Relaxed structures from a DFT study of a C vacancy near the interface of SiO2 on 4H-SiC(1-100)

They can include metastable forms and reference structures, such as a clean host or a free molecule. Learned potentials proposed many of the starting structures, and made any amorphous part.

A periodic cell (C159H8O138Si224, charge -2), relaxed in HSE06:
529
Lattice="12.3112 10.0772 0 -12.3112 10.0772 0 -0.1149 0.7693 25.09" pbc="T T T"
C 4.587 7.202 0.13
Si -4.694 5.175 0.203
Si 4.52 5.286 0.179
C -4.554 7.08 0.211
C 7.746 7.081 0.209
C -7.718 7.199 0.175
C 1.481 7.193 0.243
H -9.288 10.029 0.195
H 3.033 10.039 0.183
Si -4.7 15.253 0.213
Si 4.512 15.365 0.195
Si 1.474 5.301 0.328
Si 1.458 15.374 0.346
C 1.466 17.264 0.271
Si -1.565 5.156 0.372
C -1.574 7.047 0.382
Si -1.59 15.234 0.408
C -1.601 17.123 0.433
Si 6.144 7.779 1.041
Si 3.02 2.789 1.136
C -3.162 4.553 1.138
Si -6.154 7.775 1.073
Si 3.053 7.768 1.137
Si 6.088 12.78 1.142
Si 3.018 12.866 1.14
C -6.251 14.653 1.055
C 6.063 14.666 1.058
Si -3.131 2.708 1.235
Si -0.023 2.652 1.179
C -0.015 4.541 1.186
C 3.028 4.683 1.189
Si -9.272 7.764 1.156
Si -3.102 7.765 1.216
Si -0.034 7.768 1.199
C -9.28 9.63 1.218
C -0.084 9.647 1.213
C 3.039 9.638 1.205
C -6.151 9.655 1.181
C -3.126 9.66 1.204
C 6.161 9.669 1.157
C 9.184 9.661 1.195
Si -0.031 12.734 1.187
Si -6.225 12.773 1.156
C -3.184 14.631 1.175
C -0.029 14.62 1.206
C 3.02 14.761 1.201
Si -0.058 17.842 1.23
C -0.089 19.72 1.22
Si 9.164 7.763 1.272
Si -3.145 12.786 1.263
C 1.522 2.09 2.043
Si -7.728 10.28 2.04
Si 4.593 10.281 2.035
C -7.771 12.174 2.012
C 1.52 12.17 2.043
C 4.545 12.186 2.007
C -1.576 2.089 2.085
Si -10.823 10.274 2.064
Si -4.655 10.273 2.112
Si -1.595 10.272 2.118
Si 1.499 10.276 2.056
Si 7.659 10.297 2.088
Si 10.708 10.268 2.121
C -4.694 12.163 2.089
C -1.581 12.166 2.094
C 7.625 12.193 2.055
C 6.103 7.12 2.782
Si -6.209 5.221 2.886
Si -3.133 5.218 2.927
Si 6.098 5.232 2.883
C -6.171 7.119 2.865
C 3.046 7.142 2.913
C 3.033 17.217 2.938
Si -0.027 5.207 2.96
Si 3.048 5.256 2.959
C -3.106 7.113 2.96
C -0.027 7.107 2.952
Si -3.181 15.31 2.976
Si -0.056 15.286 2.983
Si 3.029 15.331 2.967
C -3.191 17.205 3.043
C -0.066 17.185 2.984
Si -1.575 2.711 3.846
Si 1.509 2.709 3.828
C -4.671 4.604 3.804
C -1.584 4.599 3.82
C 1.51 4.597 3.845
C 4.579 4.585 3.804
Si -7.721 7.75 3.795
Si -4.651 7.736 3.822
Si -1.562 7.736 3.846
Si 1.523 7.747 3.83
Si 4.615 7.734 3.794
C -10.822 9.635 3.837
C -7.725 9.634 3.815
C 1.502 9.638 3.827
C 4.605 9.64 3.804
C 7.671 9.704 3.814
Si -7.746 12.784 3.806
Si 1.507 12.785 3.829
Si 4.568 12.791 3.802
Si 7.646 12.789 3.828
C -4.705 14.669 3.829
C -1.611 14.678 3.843
C 4.575 14.684 3.809
Si 1.484 17.824 3.848
Si 7.495 7.812 3.89
C -4.647 9.62 3.86
C -1.578 9.624 3.866
C 10.724 9.63 3.872
Si -4.681 12.797 3.855
Si -1.586 12.793 3.857
C 1.496 14.675 3.856
Si -1.628 17.817 3.889
Si -0.044 0.186 4.737
C -0.035 2.086 4.717
Si -9.272 10.257 4.709
Si -6.195 10.256 4.716
Si -3.112 10.264 4.744
Si -0.027 10.264 4.727
Si 3.065 10.253 4.697
Si 6.139 10.273 4.716
Si 9.193 10.277 4.747
C -9.274 12.149 4.705
C -6.214 12.136 4.698
C -3.125 12.158 4.728
C -0.038 12.162 4.716
C 3.041 12.156 4.697
C 6.106 12.178 4.682
C 9.197 12.178 4.72
C 4.678 7.086 5.542
Si -4.652 5.226 5.589
Si -1.57 5.229 5.6
Si 1.518 5.23 5.619
Si 4.599 5.223 5.587
C -7.723 7.119 5.58
C -4.643 7.116 5.596
C -1.554 7.118 5.614
C 1.542 7.121 5.608
Si -1.625 15.319 5.626
Si 1.487 15.301 5.631
Si 4.583 15.301 5.588
C 1.481 17.195 5.626
Si -4.76 15.33 5.654
C -1.649 17.208 5.654
Si 6.661 7.578 6.158
C 6.201 9.61 6.441
Si -3.098 2.71 6.497
Si -0.03 2.716 6.489
C -3.103 4.602 6.482
C -0.038 4.603 6.494
C 3.049 4.58 6.493
Si -6.181 7.738 6.476
Si -3.096 7.741 6.491
Si -0.004 7.739 6.496
Si 3.153 7.718 6.451
C -9.27 9.615 6.484
C -6.183 9.619 6.487
C -3.093 9.625 6.508
C -0.018 9.627 6.496
C 3.078 9.616 6.466
C 9.257 9.711 6.529
Si -6.209 12.74 6.473
Si -9.269 12.773 6.475
Si -3.12 12.792 6.5
Si -0.042 12.785 6.488
Si 3.051 12.769 6.469
Si 6.128 12.777 6.453
C -6.252 14.567 6.499
C -3.135 14.667 6.503
C -0.063 14.676 6.506
C 3.047 14.667 6.496
C 6.119 14.671 6.464
Si -0.082 17.82 6.521
Si 3.041 17.809 6.487
C -0.03 19.709 6.508
Si 9.084 7.818 6.587
Si 4.659 10.207 7.307
C -7.743 12.111 7.337
C 1.5 12.149 7.348
C 4.599 12.134 7.312
C -1.545 2.114 7.406
C 1.495 2.072 7.358
Si -7.731 10.237 7.36
Si 1.536 10.248 7.357
Si -10.806 10.255 7.377
Si -4.637 10.253 7.372
Si -1.55 10.263 7.391
Si 7.678 10.269 7.351
Si 10.766 10.293 7.406
C -4.654 12.133 7.358
C -1.564 12.158 7.397
C 7.669 12.175 7.353
C -6.162 7.109 8.246
C 3.095 7.106 8.247
C 6.225 7.08 8.17
Si -6.179 15.295 8.217
Si 6.127 15.295 8.229
Si -3.096 5.228 8.26
Si -0.04 5.225 8.276
Si 3.072 5.216 8.268
C -3.091 7.119 8.268
C -0.021 7.116 8.282
Si -3.102 15.314 8.268
Si -0.054 15.3 8.288
Si 3.056 15.29 8.28
C -3.053 17.195 8.341
C -0.031 17.192 8.304
C 3.066 17.185 8.274
Si 1.494 2.693 9.122
C -4.649 4.596 9.095
C 1.498 4.583 9.141
Si -7.685 7.72 9.142
Si -4.628 7.741 9.147
Si 1.548 7.733 9.126
Si 4.7 7.707 9.056
Si 7.683 7.726 9.132
C -7.711 9.598 9.127
C -4.623 9.622 9.145
C 1.52 9.619 9.139
C 4.627 9.597 9.09
C 7.698 9.626 9.133
Si -7.715 12.771 9.072
Si -4.643 12.777 9.115
Si 1.496 12.763 9.114
Si 4.605 12.763 9.058
Si 7.671 12.783 9.111
C -4.648 14.652 9.097
C 1.493 14.655 9.147
Si -1.55 2.719 9.185
C -1.576 4.61 9.213
C 4.614 4.577 9.165
Si -1.564 7.744 9.174
C -10.803 9.623 9.16
C -1.542 9.63 9.17
C 10.774 9.643 9.185
Si -1.555 12.786 9.181
C -1.579 14.674 9.221
C 4.614 14.659 9.16
Si -1.563 17.826 9.21
Si 1.518 17.814 9.154
C -9.255 12.113 9.91
C 3.065 12.109 9.893
C 6.119 12.139 9.945
Si -9.245 10.218 10.006
Si 3.091 10.208 9.971
Si 6.148 10.249 9.965
Si -6.176 10.255 9.985
Si -3.083 10.267 10.036
Si 9.223 10.268 10.034
C -6.198 12.134 9.952
C -3.108 12.145 10.016
C 9.204 12.157 10.014
C -0.005 2.098 10.109
Si -0.004 10.262 10.066
C -0.004 12.165 10.098
Si -0.015 20.347 10.087
Si -4.654 5.23 10.836
Si -4.655 15.309 10.829
Si 1.494 5.23 10.901
C -7.636 7.102 10.929
C -4.621 7.128 10.934
C 1.535 7.119 10.911
C 4.692 7.105 10.886
C 7.695 7.128 10.941
Si 1.488 15.303 10.91
C 1.528 17.195 10.934
Si 4.66 5.215 10.955
Si -1.586 5.256 11.013
C -1.589 7.148 10.986
Si -1.588 15.331 11.019
Si 4.656 15.285 10.967
C -1.579 17.225 11.022
Si -9.269 12.773 11.598
Si 3.047 12.762 11.586
C 3.043 4.582 11.729
Si 3.14 7.686 11.729
C 6.152 9.672 11.741
Si -6.236 12.748 11.695
Si 6.078 12.743 11.689
C 3.042 14.651 11.73
C -3.184 4.562 11.778
Si -6.126 7.798 11.823
Si -0.011 7.756 11.788
Si 6.188 7.795 11.809
C -9.228 9.559 11.794
C 3.093 9.558 11.763
C -6.164 9.671 11.755
C -3.079 9.69 11.829
C 9.231 9.694 11.833
Si -3.094 12.759 11.779
Si 9.216 12.759 11.779
C -6.097 14.618 11.843
C -3.185 14.638 11.779
C 6.215 14.618 11.844
Si -0.015 17.833 11.82
Si 3.119 17.762 11.77
Si -0.004 2.75 11.916
C -0.036 4.647 11.92
Si -3.125 7.815 11.862
C -0.004 9.618 11.868
Si -0.001 12.819 11.909
C -0.036 14.717 11.928
Si -3.13 17.891 11.871
C -0.006 19.7 11.889
C 1.624 2.05 12.648
Si -7.71 10.276 12.64
Si 4.606 10.268 12.62
C 1.628 12.116 12.634
C -7.789 12.165 12.58
C -4.7 12.194 12.624
C 4.526 12.159 12.57
C 7.611 12.196 12.622
C -1.568 2.087 12.705
Si -10.731 10.222 12.683
Si 1.59 10.211 12.658
Si -4.652 10.33 12.654
Si 7.655 10.329 12.65
C -1.565 12.157 12.7
Si -1.535 10.287 12.772
Si 10.768 10.291 12.781
O -3.613 4.937 13.133
O -3.611 15.012 13.135
O 3.305 6.921 13.193
O 3.288 16.985 13.223
O -0.06 7.101 13.294
O -0.034 17.173 13.324
Si 3.001 5.337 13.421
Si 2.996 15.394 13.431
O -5.914 7.502 13.455
O 6.384 7.509 13.451
O -3.328 7.564 13.497
Si -5.154 14.517 13.495
Si 7.157 14.514 13.5
O -3.337 17.65 13.51
Si 0.097 5.508 13.598
Si 0.099 15.574 13.61
H -1.638 2.476 13.729
H -1.63 12.546 13.724
O 2.129 2.526 13.93
O 2.134 12.585 13.918
O -4.99 12.907 13.862
O 7.32 12.905 13.863
H -7.667 9.829 14.047
H 4.636 9.824 14.028
Si 3.772 12.842 14.097
Si -8.543 12.859 14.105
O 1.579 5.259 14.176
O -10.572 9.724 14.22
O -4.689 9.727 14.173
O 1.746 9.71 14.196
O 7.608 9.734 14.172
O 1.578 15.3 14.187
O 4.003 4.405 14.31
Si -4.641 8.102 14.318
Si 7.653 8.107 14.317
O 4.01 14.465 14.307
O -1.477 9.832 14.353
O 10.827 9.841 14.364
O -5.671 5.112 14.842
O -0.901 5.098 14.804
O -5.681 15.186 14.835
O -0.904 15.171 14.813
O -8.113 12.17 15.478
O 4.198 12.159 15.474
Si 1.777 9.003 15.639
O 2.805 7.743 15.729
O 2.792 17.823 15.748
Si 1.767 19.085 15.659
O -4.64 7.835 15.916
O 7.653 7.841 15.917
O 0.251 8.538 15.95
Si -1.11 9.424 15.878
Si -1.123 19.501 15.887
O 0.241 18.619 15.964
O -1.277 3.102 16.45
Si -0.961 4.687 16.363
Si -0.956 14.766 16.373
Si -6.195 15.236 16.357
Si 6.11 15.239 16.36
O -7.236 6.409 16.454
O 5.087 6.41 16.456
O -1.276 13.182 16.461
O -2.34 8.697 16.606
O -2.35 18.764 16.605
O -10.017 10.102 16.747
O 2.303 10.099 16.727
Si -8.322 7.528 16.83
Si 3.996 7.526 16.819
O -0.78 10.707 16.785
O 11.512 10.703 16.802
Si -8.106 12.92 16.909
Si 4.208 12.914 16.902
O 5.494 13.864 16.945
O -6.821 13.87 16.956
O 2.96 3.851 17.11
O 0.457 4.929 17.145
O -2.178 5.445 17.088
O -7.679 9.024 17.089
O 4.638 9.021 17.08
O 2.967 13.927 17.11
O 0.467 15.006 17.148
O -2.161 15.531 17.109
O -4.886 5.28 17.241
Si -3.793 8.363 17.229
Si 8.506 8.362 17.226
O -4.866 15.338 17.219
Si -0.612 2.041 17.472
Si -0.603 12.116 17.471
O 0.936 2.427 17.724
Si 3.606 10.148 17.698
Si -8.709 10.152 17.71
O 0.944 12.504 17.727
Si 1.537 3.927 17.847
Si 1.545 14.003 17.85
O -8.114 11.647 17.918
O 4.2 11.643 17.912
Si -3.513 5.536 17.997
O -4.526 9.64 17.969
O 7.789 9.646 17.966
Si -3.51 15.613 17.997
O 3.256 7.112 18.204
O 3.26 17.192 18.222
O -3.626 7.145 18.322
O -3.644 17.22 18.32
O -1.281 2.154 18.929
O -1.272 12.216 18.929
O -3.444 4.372 19.141
O -3.446 14.45 19.143
O -9.111 9.608 19.183
O 3.202 9.602 19.17
O 1.81 4.337 19.382
O 1.818 14.413 19.386
Si 3.338 8.024 19.543
Si -4.303 10.212 19.507
Si 8.009 10.211 19.506
Si -8.977 8.031 19.558
O -2.734 9.803 19.645
O 9.575 9.798 19.658
O -4.434 11.874 19.786
O 7.877 11.874 19.783
O 4.817 7.771 20.129
O -7.501 7.784 20.153
Si -3.768 13.344 20.317
Si 8.541 13.342 20.313
O -0.616 8.188 20.354
O -0.613 18.268 20.366
Si -1.043 2.184 20.531
O 2.081 7.637 20.451
O -5.315 9.328 20.473
O 6.996 9.325 20.464
Si -1.038 12.256 20.53
O 2.08 17.721 20.47
Si -1.645 9.392 20.762
Si -1.644 19.471 20.774
Si 1.202 4.358 20.879
Si 1.203 14.436 20.88
O 0.179 3.114 21.01
O 0.399 5.765 21.049
O 0.185 13.187 21.008
O 0.398 15.841 21.049
O -2.421 2.815 21.087
Si 0.616 7.372 21.07
Si -6.218 8.085 21.083
Si 6.094 8.078 21.068
O -0.789 10.742 21.055
O 11.523 10.748 21.052
O -2.415 12.89 21.083
Si 0.613 17.448 21.083
O -5.393 6.696 21.259
O 6.924 6.693 21.259
O -4.532 14.282 21.435
O 7.77 14.281 21.428
O 2.419 4.155 21.957
O -2.633 8.98 21.961
O 9.697 8.982 21.985
O 2.416 14.243 21.965
Si -4.523 5.663 22.175
Si -4.516 15.744 22.182
O -3.085 6.441 22.355
O -3.078 16.525 22.361
O -6.852 8.363 22.534
O 5.451 8.369 22.508
O 0.625 7.92 22.573
O 0.619 17.983 22.592
Si -2.944 7.899 23.088
O 2.913 9.016 23.117
Si -2.944 17.978 23.109
O -9.394 8.98 23.153
Si 2.728 4.516 23.509
Si 2.72 14.602 23.518
Si -7.855 8.94 23.642
Si 4.451 8.953 23.614
O -5.003 5.479 23.722
Si 1.393 8.813 23.661
O -11.564 10.305 23.711
O 0.737 10.317 23.701
O 4.966 10.51 23.734
O -4.993 15.554 23.728
Si 1.387 18.874 23.683
O 4.079 5.42 23.758
O -7.35 10.498 23.761
O 4.068 15.514 23.772
O 1.445 5.432 23.916
O -4.319 8.242 23.923
O 7.985 8.239 23.925
O -4.673 10.986 23.89
O -1.836 10.963 23.92
O 7.642 10.994 23.875
O 10.486 10.956 23.911
O 1.433 15.509 23.932
H -1.629 5.517 24.048
O -1.672 8.124 24.066
H -1.657 15.603 24.081
O -1.695 18.207 24.116
Si -0.344 1.039 24.597
O 2.841 3.268 24.576
Si -0.347 11.127 24.594
Si -6.148 11.199 24.584
Si 6.163 11.209 24.566
Si -3.254 11.3 24.638
Si 9.063 11.288 24.627
O 2.841 13.353 24.58
O 5.948 12.819 24.748
O -0.101 2.655 24.789
O -0.111 12.743 24.793
O -6.363 12.803 24.766
O -3.245 12.919 24.848
O 9.084 12.911 24.826
